| Formula | Case | Functional | Remark | Mean energy of the second-lowest Ta d level in the conduction band (above the valence band edge) [eV] | Bottom of the second-lowest Ta d level in the conduction band (above the valence band edge) [eV] | Top of the second-lowest Ta d level in the conduction band (above the valence band edge) [eV] | Filling of the second-lowest Ta d level in the conduction band [%] | Share on Ta of the second-lowest Ta d level in the conduction band [%] |
|---|---|---|---|---|---|---|---|---|
| SnO2:Ta (P42/mnm, 3.12% of Sn sites, [Ta] = 8.6×10²⁰ cm⁻³) | periodic dopants in the neutral charge state, lattice vectors of the r2SCAN-relaxed undoped host, spin-orbit effects omitted | LAK on r2SCAN geometries | not checked against measurements | 4.59 | 4.42 | 4.71 | 0.0 | 70 |